Simulation summary

* Ti2CN [I41/amd], Cu on Ti's site, an ordered alloy: PBEsol on r2SCAN geometries (remark: not checked against measurements) solution energy (against bulk Cu and bulk Ti) 5.53 eV
* a-Ta2O5 with a surface OH coverage of 4.7 per nm², reaction O-H* + Hf(NMe2)4 → O-Hf(NMe2)3* + HNMe2 (Hf(NMe2)4 = tetrakis(dimethylamido)hafnium), 1.27 nm² cell, gas at 10 Pa: transition-state theory on HSE06-D3(BJ)//r2SCAN+rVV10 (remark: r2SCAN+rVV10 missed its lab check on sticking probabilities; an upper limit; no saddle was found; one patch of a glass that a learned potential made; the slab has a lower form; with estimated vibrations) log10 of the reaction probability per collision (250 °C) 0.0
* the aqueous cleavage of the Si-As bond of Si(OH)3-AsH2 (a cluster model of arsenic-doped silicon) by HF2⁻, 3 further explicit waters, etchant at 1 mol/L, associative path: B3LYP-D4/C-PCM (remark: this method missed its lab check) Gibbs energy rise at 25 °C (between the two points that set ωB97M-V's barrier) 62.0 kJ/mol
* zinc-blende GeSi, phosphorus–antimony complex (P_Ge–Sb_Si), an ordered alloy, in its lowest form at each charge: r2SCAN (remark: not checked against measurements) relaxation volume (charge 0) 9.7 Å³, slope of the formation energy with tensile biaxial strain in the (001) plane (charge 0) -66 meV/%, slope of the formation energy with tensile strain under uniaxial stress along [110] (charge 0, minimum over orientations) -69 meV/%, slope of the formation energy with tensile strain under uniaxial stress along [110] (charge 0, maximum over orientations) 5 meV/%
* InGaZnO4 in a low-density amorphous state at 4.75 g/cm³, In atom (bonded to 4 O at 2.02 to 2.09 Å), defect-free, quenched sample 8: LAK on r2SCAN geometries (remark: such values missed their lab check, which had only other elements; a learned potential made the glass) quadrupole coupling C_Q of ¹¹⁵In -215 MHz
* Si nitride Si-N bond cleavage by F⁻ (Si(NHSiH3)2(OH)-NHSiH3 cluster, water as solvent), 3 further explicit waters, etchant at 1 mol/L, associative path: LC-ωPBE-D3(BJ)/SMD//B3LYP-D4 (remark: this method missed its lab check; ωB97M-V's Si-N barriers are far below those from measured etch rates) Gibbs energy barrier at 25 °C (largest rise from the reactants or any minimum reached first) 74.4 kJ/mol, log10 of the Eyring rate per bond in s⁻¹ (25 °C, 1 mol/L of etchant) -0.2
* the aqueous cleavage of the Hf-O bond of Hf(OH)3-OTi(OH)3 (a cluster model of doped or mixed HfO2) by HCl, 3 further explicit waters, etchant at 1 mol/L, its parts already together, a path on which the metal first binds the new group: LC-ωPBE-D3(BJ)/SMD//B3LYP-D4 (remark: this method missed its lab check; includes the metal's uptake of water; the metal may hold too few waters; forms with a further bridge, which can be much lower, were left out) Gibbs energy of the product complex relative to the separated reactants (25 °C) -44.7 kJ/mol
* dissociative ionization of gaseous FeOCl2 into FeCl2 + O⁺ + 2 e⁻ by electron impact: B2GP-PLYP-D3(BJ)//ωB97X-D3(BJ) (remark: not checked against measurements; the double hybrid and the other functionals disagree; spin-contaminated) thermochemical threshold energy at 0 K 14.95 eV